At the DD-r2SCAN + one-dimensional multiphonon theory with HSE06 coupling level, the vacancy-Ge pair (V_Ga–Ge_Ga) in wurtzite GaN (total magnetization (μB): 1 for q = -1, 0 for q = -2) (remark: such values missed their lab check badly, and real capture can be far faster) shows an electron capture cross section by direct multiphonon emission at 300 K for the defect in charge state -1 of 2.3e-20 cm².

According to DD-r2SCAN + one-dimensional multiphonon theory with HSE06 coupling, a vacancy on the O sublattice in tetragonal SnO (total magnetization (μB): 0 for q = +2, 1 for q = +1) (remark: one charge is never the lowest (negative U); from an extrapolated curve; near or past the s-wave limit, so it only shows fast capture; such values missed their lab check badly, and real capture can be far faster) has an electron capture cross section by direct multiphonon emission at 300 K for the defect in charge state +2 of 1.3e-12 cm².

At the DD-r2SCAN + one-dimensional multiphonon theory with HSE06 coupling level, the H-Ti pair (Hᵢ–Ti_Al) in 2H-AlN (M_tot = 0 μ_B at q = +2, M_tot = 1 μ_B at q = +1, metastable state at q = +1) (remark: one charge is never the lowest (negative U); the pair isn't bound at some charges; other routes probably dominate; depends on where the coupling is taken; such values missed their lab check badly, and real capture can be far faster) shows an electron capture cross section by direct multiphonon emission at 300 K for the defect in charge state +2 of 2.1e-22 cm².

According to HISS + one-dimensional multiphonon theory with HSE06 coupling, a substitutional Ni impurity at the Mg site in B1 MgO (total magnetization (μB): 1 for q = +1, 2 for q = 0) (remark: the carrier changes its orbital on the way; from an extrapolated curve; other routes probably dominate; such values missed their lab check badly, and real capture can be far faster) has a hole-capture cross section of the 0 charge state at 300 K, direct multiphonon process of 7e-19 cm².

According to HISS + one-dimensional multiphonon theory with HSE06 coupling, a substitutional Tc impurity at the Ge site in rutile GeO₂ (space group P4₂/mnm, #136) (total magnetization (μB): 3 for q = 0, 2 for q = -1) (remark: depends on where the coupling is taken; such values missed their lab check badly, and real capture can be far faster) has an electron capture cross section by direct multiphonon emission at 300 K for the defect in charge state 0 of 4.9e-17 cm².

At the DD-r2SCAN + one-dimensional multiphonon theory with HSE06 coupling level, Re on In's site in bixbyite In2O3 (space group Ia-3) (on the In site with 6 O neighbours at a mean 2.18 Å, net spin 2 μB at charge +2 and 3 μB at charge +1, in a metastable form at charge +2) (remark: the host also self-traps holes; from an extrapolated curve; the repulsion is overstated; depends on where the coupling is taken; such values missed their lab check badly, and real capture can be far faster) shows a hole-capture cross section of the +1 charge state at 300 K, direct multiphonon process of 1.9e-24 cm².

According to HISS + one-dimensional multiphonon theory with HSE06 coupling, the Cu-Sc pair (Cuᵢ–Sc_Hf) in monoclinic HfO₂ (space group P2₁/c, #14) (total magnetization (μB): 1 for q = -1, 0 for q = -2) (remark: one charge is never the lowest (negative U); such values missed their lab check badly, and real capture can be far faster) has an electron capture cross section by direct multiphonon emission at 300 K for the defect in charge state -1 of 2.2e-16 cm².

At the r2SCAN + one-dimensional multiphonon theory with HSE06 coupling level, a substitutional Pt impurity at the Zn site in wurtzite ZnO (total magnetization (μB): 2 for q = +2, 1 for q = +1) (remark: the spin is unsure; the carrier changes its orbital on the way; such values missed their lab check badly, and real capture can be far faster) shows a hole-capture cross section of the +1 charge state at 300 K, direct multiphonon process of 4.5e-20 cm².

According to r2SCAN + one-dimensional multiphonon theory with HSE06 coupling, a substitutional Co impurity at the Sn site in cassiterite (SnO₂) (M_tot = 1 μ_B at q = 0, M_tot = 2 μ_B at q = -1, metastable state at q = -1) (remark: a lower electronic state was found; such values missed their lab check badly, and real capture can be far faster) has an electron capture cross section by direct multiphonon emission at 300 K for the defect in charge state 0 of 5e-17 cm².

At the HISS + one-dimensional multiphonon theory with HSE06 coupling level, the Ga-Ga pair (Ga_Si–Ga_Si) in diamond cubic Si (space group Fd3̄m, #227) (total magnetization (μB): 0 for q = 0, 1 for q = -1) (remark: from an extrapolated curve; such values missed their lab check badly, and real capture can be far faster) shows an electron capture cross section by direct multiphonon emission at 300 K for the defect in charge state 0 of 2.4e-16 cm².

At the HISS + one-dimensional multiphonon theory with HSE06 coupling level, a substitutional Zn impurity at the Ti site in rutile TiO₂ (total magnetization (μB): 1 for q = -1, 0 for q = -2) (remark: one charge is never the lowest (negative U); depends on the cell's size; the host also self-traps holes; from an extrapolated curve; other routes probably dominate; such values missed their lab check badly, and real capture can be far faster) shows a hole-capture cross section of the -2 charge state at 300 K, direct multiphonon process of 6.5e-15 cm².

According to r2SCAN + one-dimensional multiphonon theory with HSE06 coupling, N on the B site in h-BN (space group P6₃/mmc, #194) (total magnetization (μB): 0 for q = +2, 1 for q = +1) (remark: one charge would lose its carrier to a band; the repulsion is overstated; such values missed their lab check badly, and real capture can be far faster) has a hole-capture cross section of the +1 charge state at 300 K, direct multiphonon process of 1.2e-23 cm².

According to DD-r2SCAN + one-dimensional multiphonon theory with HSE06 coupling, the O-H pair (Oᵢ–Hᵢ) in β-Ga₂O₃ (space group C2/m, #12) (M_tot = 1 μ_B at q = 0, M_tot = 0 μ_B at q = -1, metastable state at q = -1) (remark: one charge is never the lowest (negative U); depends on where the coupling is taken; such values missed their lab check badly, and real capture can be far faster) has an electron capture cross section by direct multiphonon emission at 300 K for the defect in charge state 0 of 3.7e-16 cm².

At the r2SCAN + one-dimensional multiphonon theory with HSE06 coupling level, the H-Ga pair (Hᵢ–Ga_Al) in α-Al₂O₃ (M_tot = 0 μ_B at q = +1, M_tot = 1 μ_B at q = 0, metastable state at q = +1) (remark: one charge is never the lowest (negative U); the carrier changes its orbital on the way; one vibration describes it poorly; from an extrapolated curve; other routes probably dominate; such values missed their lab check badly, and real capture can be far faster) shows an electron capture cross section by direct multiphonon emission at 300 K for the defect in charge state +1 of 7.9e-19 cm².

According to HISS + one-dimensional multiphonon theory with HSE06 coupling, a substitutional Ga impurity at the Zr site in monoclinic ZrO₂ (M_tot = 2 μ_B at q = +1, M_tot = 1 μ_B at q = 0, metastable state at q = +1) (remark: the same atoms are lower as another defect; the host also self-traps holes; from an extrapolated curve; near or past the s-wave limit, so it only shows fast capture; such values missed their lab check badly, and real capture can be far faster) has a hole-capture cross section of the 0 charge state at 300 K, direct multiphonon process of 3.5e-14 cm².

According to r2SCAN + one-dimensional multiphonon theory with HSE06 coupling, a substitutional Cr impurity at the Hf site in ordered Hf₀.₅Zr₀.₅O₂ (space group Pc, #7) (total magnetization (μB): 1 for q = +1, 2 for q = 0) (remark: the host also self-traps holes; from an extrapolated curve; such values missed their lab check badly, and real capture can be far faster) has a hole-capture cross section of the 0 charge state at 300 K, direct multiphonon process of 3.2e-16 cm².

According to HISS + one-dimensional multiphonon theory with HSE06 coupling, the vacancy-P pair (V_C–P_C) in 4H-SiC (space group P6₃mc, #186) (kk configuration on C sites, total magnetic moment 0 μ_B for q = +3 and 1 μ_B for q = +2) (remark: the pair isn't bound at some charges; the repulsion is overstated; such values missed their lab check badly, and real capture can be far faster) has a hole-capture cross section of the +2 charge state at 300 K, direct multiphonon process of 1.7e-20 cm².

According to DD-r2SCAN + one-dimensional multiphonon theory with HSE06 coupling, the O-Zr pair (Oᵢ–Zr_Si) in alpha-quartz SiO₂ (total magnetization (μB): 1 for q = +1, 0 for q = 0) (remark: it has rearranged away from the named sites; one vibration describes it poorly; such values missed their lab check badly, and real capture can be far faster) has a hole-capture cross section of the 0 charge state at 300 K, direct multiphonon process of 9.1e-18 cm².

According to r2SCAN + one-dimensional multiphonon theory with HSE06 coupling, vanadium (V, which isn't a vacancy) on Ti's site in tetragonal SrTiO3 (space group I4/mcm) (net spin 0 μB at charge +1 and 1 μB at charge 0) (remark: the carrier changes its orbital on the way; depends on the cell's size; may include a distortion of the host itself; from an extrapolated curve; such values missed their lab check badly, and real capture can be far faster) has an electron capture cross section by direct multiphonon emission at 300 K for the defect in charge state +1 of 1.3e-14 cm².

At the HSE06 + one-dimensional multiphonon theory level, the Si-Al pair (Si_N–Al_Si) in β-Si₃N₄ (space group P6₃/m, #176) (N site with 3 Si ligands, mean bond length 1.73 Å, net spin moment 1 μB when the charge is +3 and 0 μB when it is +2, metastable geometry at charge +2) (remark: one charge is never the lowest (negative U); the repulsion is overstated; such values missed their lab check badly, and real capture can be far faster) shows a hole-capture cross section of the +2 charge state at 300 K, direct multiphonon process of 1.9e-23 cm², a hole-capture cross section of the +2 charge state at 450 K, direct multiphonon process of 2.3e-22 cm², a nonradiative hole capture coefficient at 300 K, direct multiphonon emission, for a centre initially in charge state +2 of 2.2e-16 cm³/s and an Ea of the hole-capture cross-section σp(T) around 300 K (initial charge state q = +2) of 0.17 eV.

At the HSE06 + one-dimensional multiphonon theory level, Cl on C's site in C (space group Fd-3m) (net spin 2 μB at charge +1 and 3 μB at charge 0) (remark: the spin is unsure; the carrier changes its orbital on the way; from an extrapolated curve; other routes probably dominate; such values missed their lab check badly, and real capture can be far faster) shows an electron capture cross section by direct multiphonon emission at 300 K for the defect in charge state +1 of 6.5e-22 cm², an electron capture cross section by direct multiphonon emission at 150 K for the defect in charge state +1 of 2.7e-22 cm², an electron capture cross section by direct multiphonon emission at 450 K for the defect in charge state +1 of 4.1e-21 cm², a direct multiphonon electron capture coefficient at 300 K for the defect in charge state +1 of 1.1e-14 cm³/s, an apparent activation energy for thermally activated electron capture, from σn(T) near 300 K, capture at charge +1 of 0.09 eV and a hole-capture cross section of the 0 charge state at 300 K, direct multiphonon process of 1.2e-24 cm².

At the HSE06 + one-dimensional multiphonon theory level, the S-Bi pair (S_Ge–Bi_Ge) in diamond-cubic Ge (space group Fd3̄m, #227) (total magnetization (μB): 1 for q = 0, 0 for q = -1) (remark: it has rearranged away from the named sites; one charge is never the lowest (negative U); the carrier changes its orbital on the way; from an extrapolated curve; such values missed their lab check badly, and real capture can be far faster) shows an electron capture cross section by direct multiphonon emission at 300 K for the defect in charge state 0 of 3.3e-15 cm², an electron capture cross section by direct multiphonon emission at 150 K for the defect in charge state 0 of 1.8e-15 cm², an electron capture cross section by direct multiphonon emission at 450 K for the defect in charge state 0 of 3.5e-15 cm², a direct multiphonon electron capture coefficient at 300 K for the defect in charge state 0 of 8.3e-08 cm³/s and an apparent activation energy for thermally activated electron capture, from σn(T) near 300 K, capture at charge 0 of 0.01 eV.

According to HISS + one-dimensional multiphonon theory with HSE06 coupling, Fe on Y's site in cubic Y2O3 (space group Ia-3) (on the Y site with 6 O neighbours at a mean 2.28 Å, net spin 4 μB at charge -1 and 3 μB at charge -2, in a metastable form at charge -1) (remark: a real capture probably passes through an excited state; such values missed their lab check badly, and real capture can be far faster) has an electron capture cross section by direct multiphonon emission at 300 K for the defect in charge state -1 of 3.6e-20 cm².

According to r2SCAN + one-dimensional multiphonon theory with HSE06 coupling, a vacancy on the Se sublattice in 2H-WSe₂ (total magnetization (μB): 0 for q = 0, 1 for q = -1) (remark: from an extrapolated curve; such values missed their lab check badly, and real capture can be far faster) has an electron capture cross section by direct multiphonon emission at 300 K for the defect in charge state 0 of 3.1e-15 cm².